Simulation summary

The reaction Si-O + NH3 → Si-NH2 + H-O of one molecule with one Si-O bond in a-SiOCN (11 at.% H, Si₄₀O₄₀N₁₈C₁₀H₁₄ supercell) (one bond chosen as representative, 1.64 Å long, coordination 4 O at the attacked Si and 2 Si at the leaving O, angle at that O 114°) was studied in PBE0-D3(BJ) on r2SCAN+rVV10 geometries (remark: the glass is a bond-switching model), where its calculated gap of the cell at Γ (before the molecule comes) equals 6.67 eV, its calculated gap of the cell at Γ (with the molecule beside it, before it reacts) equals 6.64 eV and its calculated gap of the cell at Γ (in the product) equals 6.65 eV.

The reaction Al-O + NH3 → Al-NH2 + H-O of one molecule with one Al-O bond in vitreous Zr₂Al₂O₇ (for one 1.85 Å Al–O bond chosen for a low-energy transition state, attacked Al bonded to 5 O, leaving O bonded to 1 Al and 3 Zr at 91°, 101° and 110° to that bond) was studied in PBE0-D3(BJ) on r2SCAN+rVV10 geometries (remark: a learned potential made the glass; the attacked bond doesn't fully break), where its calculated gap of the cell at Γ (at the transition state) equals 5.56 eV and its calculated gap of the cell at Γ (in the product) equals 5.76 eV.

The reaction Y-O + H2O → Y-OH + H-O of one molecule with one Y-O bond in vitreous Y₂Si₂O₇ (at one 2.26 Å bond picked for a low product, with the attacked Y bonded to 8 O, and the leaving O to 1 Si and 2 Y at angles of 98° and 141° to the bond) was studied in PBE0-D3(BJ) on r2SCAN+rVV10 geometries (remark: a learned potential made the glass; the attacked bond doesn't fully break; a higher saddle may lie on the way), where its calculated gap of the cell at Γ (at the transition state) equals 6.81 eV.

Within PBE0-D3(BJ) on r2SCAN+rVV10 geometries, the reaction Si-H + HBr → Si-Br + H2 of one molecule with one Si-H bond in amorphous hydrogenated silicon nitride (SiN:H) with 20 atomic percent hydrogen (simulation cell Si₄₄N₆₂H₂₆) (local geometry of one 1.48 Å bond selected for an energetically low transition state: target Si 1.48 Å from its H and 1.74, 1.75 and 1.78 Å from its three N, outgoing H linked to 1 Si) (remark: the glass is a bond-switching model) is found to have a calculated gap of the cell at Γ (before the molecule comes) of 5.20 eV, a calculated gap of the cell at Γ (with the molecule beside it, before it reacts) of 5.19 eV, a calculated gap of the cell at Γ (at the transition state) of 4.93 eV and a calculated gap of the cell at Γ (in the product) of 5.26 eV.

Within PBE0-D3(BJ) on r2SCAN+rVV10 geometries, the reaction Si-C + NH3 → Si-NH2 + H-C of one molecule with one Si-C bond in amorphous silicon oxycarbide with 9% C and no H (modelled as Si42C10O64) (at one 1.89 Å bond picked as typical, with the attacked Si bonded to 3 O and 1 C, and the leaving C to 4 Si at angles of 107°, 114° and 117° to the bond) (remark: the glass is a bond-switching model) is found to have a calculated gap of the cell at Γ (before the molecule comes) of 7.16 eV, a calculated gap of the cell at Γ (with the molecule beside it, before it reacts) of 7.04 eV, a calculated gap of the cell at Γ (at the transition state) of 5.53 eV and a calculated gap of the cell at Γ (in the product) of 6.61 eV.

Within PBE0-D3(BJ) on r2SCAN+rVV10 geometries, the reaction Hf-O + HCl → Hf-Cl + H-O of one molecule with one Hf-O bond in vitreous HfSiO₄ (a single 1.95 Å bond, picked for its low product energy, between the attacked Hf (bound to 6 O) and the leaving O (bound to 2 Hf, bond angle 107°)) (remark: a learned potential made the glass) is found to have a calculated gap of the cell at Γ (before the molecule comes) of 6.72 eV.

Within PBE0-D3(BJ) on r2SCAN+rVV10 geometries, the reaction Si-O + H2O → Si-OH + H-O of one molecule with one Si-O bond in amorphous organosilicate dielectric (SiCOH) with a CH₂ bridge fraction of 0.25 (model composition Si₃₂C₁₆O₄₈H₃₂) (at one Si–O–Si linkage of 138°, 1.63 Å breaking bond selected for a low-energy saddle point, target Si bonded to 3 O and 1 C, leaving O to 2 Si) (remark: the glass is a bond-switching model) is found to have a calculated gap of the cell at Γ (before the molecule comes) of 7.13 eV, a calculated gap of the cell at Γ (with the molecule beside it, before it reacts) of 7.12 eV and a calculated gap of the cell at Γ (in the product) of 7.09 eV.

Within PBE0-D3(BJ) on r2SCAN+rVV10 geometries, the reaction Si-CH3 + HF → Si-F + CH4 of one molecule with one Si-CH3 bond in organosilicate glass (SiCOH) with one methyl group to each Si (modelled as Si22C22O33H66) (at one 1.86 Å bond picked for a low transition state, with the attacked Si bonded to 2 O and 2 C, and the leaving C to 3 H and 1 Si at angles of 110°, 111° and 112° to the bond) (remark: the glass is a bond-switching model) is found to have a calculated gap of the cell at Γ (before the molecule comes) of 7.65 eV, a calculated gap of the cell at Γ (with the molecule beside it, before it reacts) of 7.93 eV, a calculated gap of the cell at Γ (at the transition state) of 7.93 eV and a calculated gap of the cell at Γ (in the product) of 7.96 eV.

The reaction B-O + H2 → B-H + H-O of one molecule with one B-O bond in BPSG with an atomic ratio B:P:Si = 3:2:14 (modeled as Si₂₈B₆P₄O₇₅) (attack on B with 3 O ligands, at one bond of length 1.35 Å selected for a low TS, leaving O attached to 1 B and 1 Si at 134° relative to the bond) was studied in PBE0-D3(BJ) on r2SCAN+rVV10 geometries (remark: the glass is a bond-switching model), where its calculated gap of the cell at Γ (before the molecule comes) equals 7.73 eV and its calculated gap of the cell at Γ (with the molecule beside it, before it reacts) equals 7.77 eV.

Within PBE0-D3(BJ) on r2SCAN+rVV10 geometries, the reaction P-O + NH3 → P-NH2 + H-O of one molecule with one P-O bond in phosphosilicate glass with one P to eight Si (modelled as Si32P4O74) (at one 1.57 Å bond picked as typical, with the attacked P bonded to 4 O, and the leaving O to 1 P and 1 Si at an angle of 134° to the bond) (remark: the glass is a bond-switching model; the highest of 2 saddles; the H passes by way of another atom; a higher saddle may lie on the way) is found to have a calculated gap of the cell at Γ (at the transition state) of 6.74 eV.

Within r2SCAN+rVV10, the reaction Si-CH3 + H2O → Si-OH + CH4 of one molecule with one Si-CH3 bond in hydrogenated amorphous SiCN with 39 atomic percent hydrogen (simulated as Si₃₆N₂₂C₂₈H₅₄) (at one 1.87 Å bond taken as typical, where the attacked silicon bonds to 1 H and 3 C and the departing carbon to 3 H and 1 Si, making angles of 105°, 113° and 114° with the bond) (remark: the glass is a bond-switching model) is found to have a calculated gap of the cell at Γ (before the molecule comes) of 3.89 eV, a calculated gap of the cell at Γ (with the molecule beside it, before it reacts) of 3.93 eV, a calculated gap of the cell at Γ (at the transition state) of 3.83 eV and a calculated gap of the cell at Γ (in the product) of 3.92 eV.

Within PBE0-D3(BJ) on r2SCAN+rVV10 geometries, the reaction Si-C + H2O → Si-OH + H-C of one molecule with one Si-C bond in a-SiBCN (8 at.% H, Si₂₈B₂₄N₅₄C₈H₁₀ supercell) (at one 1.97 Å bond picked for a low product, with the attacked Si bonded to 3 N and 1 C, and the leaving C to 4 Si at angles of 94°, 115° and 116° to the bond) (remark: the glass is a bond-switching model; this glass's gap and easiest reactions may be those of defects) is found to have a calculated gap of the cell at Γ (before the molecule comes) of 3.82 eV.

The reaction Ta-N + H2O → Ta-OH + H-N of one molecule with one Ta-N bond in vitreous Ta₃N₅ (attack at the Ta of one TaN4 unit, 1.91 Å bond taken as typical, leaving N shared by 3 Ta at 109° and 133° to this bond) was studied in PBE0-D3(BJ) on r2SCAN+rVV10 geometries (remark: a learned potential made the glass; the molecule splits at another bond first; the attacked bond doesn't fully break), where its calculated gap of the cell at Γ (in the product) equals 2.98 eV.

Within r2SCAN+rVV10, the reaction Si-O + HF → Si-F + H-O of one molecule with one Si-O bond in amorphous SiO2 (at one 1.65 Å bond picked for a low product, with the attacked Si bonded to 4 O, and the leaving O to 2 Si at an angle of 157° to the bond) (remark: a learned potential made the glass) is found to have a calculated gap of the cell at Γ (before the molecule comes) of 6.22 eV, a calculated gap of the cell at Γ (with the molecule beside it, before it reacts) of 6.20 eV, a calculated gap of the cell at Γ (at the transition state) of 6.23 eV and a calculated gap of the cell at Γ (in the product) of 6.24 eV.

The reaction Al-O + HCl → Al-Cl + H-O of one molecule with one Al-O bond in vitreous Al₂O₃ (attack at the Al of one AlO4 unit, 1.79 Å bond taken as typical, leaving O shared by 3 Al at 125° and 134° to this bond) was studied in PBE0-D3(BJ) on r2SCAN+rVV10 geometries (remark: a learned potential made the glass), where its calculated gap of the cell at Γ (before the molecule comes) equals 6.29 eV.

The reaction Si-Si + HF → Si-F + H-Si of one molecule with one Si-Si bond in hydrogenated amorphous silicon carbide (SiC:H) with 42% H (modelled as Si40C44H60) (at one 2.4 Å bond picked as typical, with the attacked Si bonded to 1 H, 1 C and 2 Si, and the leaving Si to 3 C and 1 Si at angles of 89°, 111° and 119° to the bond) was studied in PBE0-D3(BJ) on r2SCAN+rVV10 geometries (remark: the glass is a bond-switching model), where its calculated gap of the cell at Γ (before the molecule comes) equals 4.57 eV, its calculated gap of the cell at Γ (with the molecule beside it, before it reacts) equals 4.57 eV and its calculated gap of the cell at Γ (in the product) equals 4.58 eV.

The reaction Hf-O + HF → Hf-F + H-O of one molecule with one Hf-O bond in vitreous HfAl₂O₅ (one representative scissile bond (2.23 Å), attacked Hf centre bound to 5 O, leaving-group O bound to 1 Al and 2 Hf at 100° and 140° to the scissile bond) was studied in PBE0-D3(BJ) on r2SCAN+rVV10 geometries (remark: a learned potential made the glass), where its calculated gap of the cell at Γ (before the molecule comes) equals 6.57 eV.

Within PBE0-D3(BJ) on r2SCAN+rVV10 geometries, the reaction Si-Si + H2 → Si-H + H-Si of one molecule with one Si-Si bond in hydrogenated amorphous silicon, with 10% H (modelled as H12Si108) (at one 2.36 Å bond picked as typical, with the attacked Si bonded to 4 Si, and the leaving Si to 4 Si at angles of 88°, 102° and 111° to the bond) (remark: a learned potential made the glass) is found to have a calculated gap of the cell at Γ (before the molecule comes) of 2.23 eV, a calculated gap of the cell at Γ (with the molecule beside it, before it reacts) of 2.28 eV, a calculated gap of the cell at Γ (at the transition state) of 2.08 eV and a calculated gap of the cell at Γ (in the product) of 1.68 eV.

The reaction Si-CH3 + CH3OH → Si-OCH3 + CH4 of one molecule with one Si-CH3 bond in OSG (SiCOH) with two methyl groups per three Si atoms (modeled as Si₂₇C₁₈O₄₅H₅₄) (one bond chosen as representative, 1.85 Å long, coordination 3 O + 1 C at the attacked Si and 3 H + 1 Si at the leaving C, angles to the bond at that C 111°, 111°, 111°) was studied in r2SCAN+rVV10 (remark: the glass is a bond-switching model), where its calculated gap of the cell at Γ (before the molecule comes) equals 6.23 eV, its calculated gap of the cell at Γ (with the molecule beside it, before it reacts) equals 5.30 eV, its calculated gap of the cell at Γ (at the transition state) equals 5.06 eV and its calculated gap of the cell at Γ (in the product) equals 5.90 eV.

The reaction Hf-O + H2O → Hf-OH + H-O of one molecule with one Hf-O bond in vitreous Hf₂Si₂O₅N₂ (for one 2.21 Å Hf–O bond chosen for its low-energy transition state, attacked Hf coordinated by 6 O, leaving O by 3 Hf, Hf–O–Hf angles 99° and 137° to that bond) was studied in PBE0-D3(BJ) on r2SCAN+rVV10 geometries (remark: a learned potential made the glass; the attacked bond doesn't fully break), where its calculated gap of the cell at Γ (at the transition state) equals 5.01 eV and its calculated gap of the cell at Γ (in the product) equals 5.02 eV.

Within r2SCAN+rVV10, the reaction Si-O + NH3 → Si-NH2 + H-O of one molecule with one Si-O bond in vitreous Al₂SiO₅ (one representative bond, r = 1.57 Å, attacked atom Si (neighbors O ×4), leaving atom O (neighbors Si ×1, Al ×1, bond angle 162°)) (remark: a learned potential made the glass) is found to have a calculated gap of the cell at Γ (before the molecule comes) of 4.63 eV and a calculated gap of the cell at Γ (with the molecule beside it, before it reacts) of 4.67 eV.

The reaction Ge-S + HF → Ge-F + H-S of one molecule with one Ge-S bond in vitreous GeS₂ (one bond chosen as representative, 2.23 Å long, coordination 4 S at the attacked Ge and 2 Ge at the leaving S, angle at that S 109°) was studied in PBE0-D3(BJ) on r2SCAN+rVV10 geometries (remark: a learned potential made the glass), where its calculated gap of the cell at Γ (before the molecule comes) equals 2.79 eV, its calculated gap of the cell at Γ (with the molecule beside it, before it reacts) equals 2.72 eV, its calculated gap of the cell at Γ (at the transition state) equals 2.83 eV and its calculated gap of the cell at Γ (in the product) equals 2.78 eV.

The reaction Ta-O + HF → Ta-F + H-O of one molecule with one Ta-O bond in amorphous Ta2O5 (at one 2.06 Å bond picked for a low transition state, with the attacked Ta bonded to 5 O, and the leaving O to 2 Ta at an angle of 139° to the bond) was studied in r2SCAN+rVV10 (remark: a learned potential made the glass; the attacked bond doesn't fully break), where its calculated gap of the cell at Γ (at the transition state) equals 3.69 eV and its calculated gap of the cell at Γ (in the product) equals 3.67 eV.

The reaction Hf-O + HCl → Hf-Cl + H-O of one molecule with one Hf-O bond in amorphous HfO2 (at one 2.21 Å bond picked for a low transition state, with the attacked Hf bonded to 7 O, and the leaving O to 3 Hf at angles of 93° and 122° to the bond) was studied in PBE0-D3(BJ) on r2SCAN+rVV10 geometries (remark: a learned potential made the glass; the molecule falls apart with no barrier; the attacked bond doesn't fully break), where its calculated gap of the cell at Γ (in the product) equals 5.91 eV.

Within PBE0-D3(BJ) on r2SCAN+rVV10 geometries, the reaction Al-N + HBr → Al-Br + H-N of one molecule with one Al-N bond in vitreous AlN (one Al–N bond (1.86 Å, chosen for a low saddle-point energy), Al under attack 4-fold coordinated by N, leaving N 4-fold by Al at 86°, 107° and 162° to the bond) (remark: a learned potential made the glass; the molecule falls apart with no barrier; the attacked bond doesn't fully break) is found to have a calculated gap of the cell at Γ (in the product) of 4.28 eV.

The reaction Si-F + H2O → Si-OH + HF of one molecule with one Si-F bond in fluorosilicate glass (SiOF) with 7% F (modelled as Si36F8O68) (at one 1.58 Å bond picked as typical, with the attacked Si bonded to F at 1.58, O at 1.60, O at 1.60 and O at 1.63 Å, and the leaving F to 1 Si) was studied in PBE0-D3(BJ) on r2SCAN+rVV10 geometries (remark: the glass is a bond-switching model), where its calculated gap of the cell at Γ (before the molecule comes) equals 8.45 eV, its calculated gap of the cell at Γ (with the molecule beside it, before it reacts) equals 7.62 eV, its calculated gap of the cell at Γ (at the transition state) equals 8.20 eV and its calculated gap of the cell at Γ (in the product) equals 8.35 eV.

The reaction Si-N + HCl → Si-Cl + H-N of one molecule with one Si-N bond in amorphous Si3N4 (at one 1.74 Å bond picked for a low transition state, with the attacked Si bonded to 4 N, and the leaving N to 3 Si at angles of 91° and 124° to the bond) was studied in r2SCAN+rVV10 (remark: a learned potential made the glass; the molecule falls apart with no barrier; the attacked bond doesn't fully break), where its calculated gap of the cell at Γ (in the product) equals 3.47 eV.

The reaction Si-Si + NH3 → Si-NH2 + H-Si of one molecule with one Si-Si bond in x = 1.5 composition of a-SiOₓ modeled by Si₄₄O₆₆ (for one 2.29 Å bond taken as typical, between an attacked Si with 2 O and 2 Si nearest neighbours and a leaving Si with 1 O and 3 Si at 101°, 104° and 110° to the bond) was studied in PBE0-D3(BJ) on r2SCAN+rVV10 geometries (remark: the glass is a bond-switching model), where its calculated gap of the cell at Γ (before the molecule comes) equals 4.58 eV, its calculated gap of the cell at Γ (with the molecule beside it, before it reacts) equals 4.60 eV, its calculated gap of the cell at Γ (at the transition state) equals 4.54 eV and its calculated gap of the cell at Γ (in the product) equals 4.81 eV.

The reaction Si-O + NH3 → Si-NH2 + H-O of one molecule with one Si-O bond in amorphous Si4O5N2 (at one 1.61 Å bond picked as typical, with the attacked Si bonded to 3 O and 1 N, and the leaving O to 2 Si at an angle of 131° to the bond) was studied in PBE0-D3(BJ) on r2SCAN+rVV10 geometries (remark: a learned potential made the glass; the attacked bond doesn't fully break), where its calculated gap of the cell at Γ (at the transition state) equals 6.04 eV and its calculated gap of the cell at Γ (in the product) equals 5.97 eV.

Within r2SCAN+rVV10, the reaction Ga-O + H2 → Ga-H + H-O of one molecule with one Ga-O bond in vitreous InGaZnO₄ (at one 2.11 Å bond picked as typical, with the attacked Ga bonded to 5 O, and the leaving O to 1 Zn, 2 In and 1 Ga at angles of 98°, 110° and 139° to the bond) (remark: a learned potential made the glass; reducing the cations instead may be far more favourable) is found to have a calculated gap of the cell at Γ (at the transition state) of 1.53 eV and a calculated gap of the cell at Γ (in the product) of 1.11 eV.

Within PBE0-D3(BJ) on r2SCAN+rVV10 geometries, the reaction Si-C + H2O → Si-OH + H-C of one molecule with one Si-C bond in hydrogenated amorphous silicon carbonitride (SiCN:H) with 21% H (modelled as Si46N32C26H28) (at one 2.08 Å bond picked as typical, with the attacked Si bonded to 1 H, 1 N and 2 C, and the leaving C to 1 H and 3 Si at angles of 93°, 120° and 138° to the bond) (remark: the glass is a bond-switching model; this glass's gap and easiest reactions may be those of defects) is found to have a calculated gap of the cell at Γ (before the molecule comes) of 3.19 eV, a calculated gap of the cell at Γ (with the molecule beside it, before it reacts) of 3.29 eV, a calculated gap of the cell at Γ (at the transition state) of 3.83 eV and a calculated gap of the cell at Γ (in the product) of 4.19 eV.

The reaction La-O + HF → La-F + H-O of one molecule with one La-O bond in amorphous LaAlO3 (at one 2.79 Å bond picked for a low transition state, with the attacked La bonded to 6 O, and the leaving O to 4 La at angles of 87°, 127° and 130° to the bond) was studied in PBE0-D3(BJ) on r2SCAN+rVV10 geometries (remark: a learned potential made the glass), where its calculated gap of the cell at Γ (before the molecule comes) equals 6.04 eV.